Calculations on a single Co adatom on Ru(0001) with 0.25 ML Ni substituted into the top layer with GGA-PBEsol (remark: the same calculation in r2SCAN+rVV10 missed its lab check on metal adatoms; the added element's arrangement is assumed) yield an E<sub>ad</sub>, free-atom reference (negative for exothermic adsorption) of -4.840 eV.
Calculations on a lone Mo atom adsorbed on W(110) with both in-plane lattice constants expanded by 3% with RPBE (remark: the same calculation in r2SCAN+rVV10 missed its lab check on metal adatoms) yield an E<sub>ad</sub>, free-atom reference (negative for exothermic adsorption) of -5.263 eV.
Calculations on an isolated Au atom on 2×1-reconstructed Si(100) with each dimer atom capped by one H with HSE06+D3(BJ)//r2SCAN+rVV10 (remark: the same calculation in r2SCAN+rVV10 missed its lab check on metal adatoms) yield an E<sub>ad</sub>, free-atom reference (negative for exothermic adsorption) of -2.074 eV.
Calculations on a single F adatom on bare θ-TaN(0001), ending in Ta with rev-vdW-DF2 (remark: not checked against measurements) yield an E<sub>ad</sub>, free-atom reference (negative for exothermic adsorption) of -6.066 eV.
With RPBE, we obtain for an isolated Mo adatom on Ag(111) (remark: the same calculation in r2SCAN+rVV10 missed its lab check on metal adatoms) an E<sub>ad</sub>, free-atom reference (negative for exothermic adsorption) of -1.437 eV.
With GGA-PBEsol, we obtain for an isolated Mn adatom on Ir(111) (remark: the same calculation in r2SCAN+rVV10 missed its lab check on metal adatoms) an E<sub>ad</sub>, free-atom reference (negative for exothermic adsorption) of -4.198 eV.
With rev-vdW-DF2, we obtain for a single Mo adatom on a MoSe<sub>2</sub> monolayer (remark: the same calculation in r2SCAN+rVV10 missed its lab check on metal adatoms; functionals disagree on its spin) an E<sub>ad</sub>, free-atom reference (negative for exothermic adsorption) of -1.220 eV.
Calculations on an isolated Ru adatom on Mo(211) with r2SCAN+rVV10 (remark: this method missed its lab check on metal adatoms; the program warned about an electronic state; the slab's magnetism may be an artefact) yield an E<sub>ad</sub>, free-atom reference (negative for exothermic adsorption) of -6.278 eV.
With GGA-PBEsol, we obtain for a single Mo adatom on Ta(110) with 0.25 ML Au substituted into the top layer (remark: the same calculation in r2SCAN+rVV10 missed its lab check on metal adatoms; the added element's arrangement is assumed) an E<sub>ad</sub>, free-atom reference (negative for exothermic adsorption) of -5.548 eV.
Calculations on an isolated Cl adatom on Co(0001) with RPBE (remark: not checked against measurements) yield an E<sub>ad</sub>, free-atom reference (negative for exothermic adsorption) of -3.276 eV.
Calculations on a single Rh adatom on Rh(111) with 25% of the surface-layer atoms replaced by Co with r2SCAN+rVV10 (remark: this method missed its lab check on metal adatoms; the added element's arrangement is assumed) yield an E<sub>ad</sub>, free-atom reference (negative for exothermic adsorption) of -4.603 eV.
With r2SCAN+rVV10, we obtain for a single Pt adatom on a WSe<sub>2</sub> monolayer (remark: this method missed its lab check on metal adatoms) an E<sub>ad</sub>, free-atom reference (negative for exothermic adsorption) of -2.673 eV.
With GGA-PBEsol, we obtain for a single Mo adatom on Cu(100) with 0.25 ML Zn substituted into the top layer (remark: the same calculation in r2SCAN+rVV10 missed its lab check on metal adatoms; the added element's arrangement is assumed) an E<sub>ad</sub>, free-atom reference (negative for exothermic adsorption) of -3.017 eV.
Calculations on a single Al atom adsorbed on Al(110) with r2SCAN+rVV10 (remark: this method missed its lab check on metal adatoms) yield an E<sub>ad</sub>, free-atom reference (negative for exothermic adsorption) of -3.742 eV.
With RPBE, we obtain for a single Re atom adsorbed on Re(0001) (remark: the same calculation in r2SCAN+rVV10 missed its lab check on metal adatoms) an E<sub>ad</sub>, free-atom reference (negative for exothermic adsorption) of -5.502 eV.
Calculations on a single Cu adatom on Ti(0001) with both in-plane lattice constants reduced by 1.5% with RPBE (remark: the same calculation in r2SCAN+rVV10 missed its lab check on metal adatoms) yield an E<sub>ad</sub>, free-atom reference (negative for exothermic adsorption) of -3.061 eV.